{"formula": "ullmannite-type IrSbSe", "sg": "P213", "xc": "r2SCAN", "average Bader volume of Ir [Å³]": 20.0, "average Bader volume of Sb [Å³]": 19.9, "average Bader volume of Se [Å³]": 20.5}
{"formula": "FeTa4C2", "sg": "Cmcm", "xc": "r2SCAN", "average Bader volume of Ta [Å³]": 13.5, "average Bader volume of Fe [Å³]": 16.0, "average Bader volume of C [Å³]": 11.5}
{"formula": "Al3Pt2La", "sg": "P6/mmm", "xc": "r2SCAN", "average Bader volume of La [Å³]": 21.3, "average Bader volume of Pt [Å³]": 29.1, "average Bader volume of Al [Å³]": 10.7}
{"formula": "SrYAuTe3", "sg": "P21/m", "xc": "r²SCAN+rVV10", "average Bader volume of Sr [Å³]": 20.3, "average Bader volume of Y [Å³]": 16.0, "average Bader volume of Au [Å³]": 24.5, "average Bader volume of Te [Å³]": 41.4}
{"formula": "SnTiTe2", "sg": "R-3m", "xc": "r²SCAN+rVV10", "average Bader volume of Ti [Å³]": 10.8, "average Bader volume of Sn [Å³]": 35.1, "average Bader volume of Te [Å³]": 34.1}
{"formula": "CdCaRb2P2", "sg": "Ibam", "xc": "r²SCAN+rVV10", "average Bader volume of Rb [Å³]": 30.4, "average Bader volume of Ca [Å³]": 14.8, "average Bader volume of Cd [Å³]": 21.4, "average Bader volume of P [Å³]": 40.0}
{"formula": "Ni2YLaSi2", "sg": "P-3m1", "xc": "r2SCAN", "average Bader volume of La [Å³]": 22.1, "average Bader volume of Y [Å³]": 15.2, "average Bader volume of Ni [Å³]": 18.2, "average Bader volume of Si [Å³]": 21.1}
{"formula": "IrCe3I3", "sg": "I4_132", "xc": "r²SCAN+rVV10", "average Bader volume of Ce [Å³]": 23.1, "average Bader volume of Ir [Å³]": 35.3, "average Bader volume of I [Å³]": 44.8}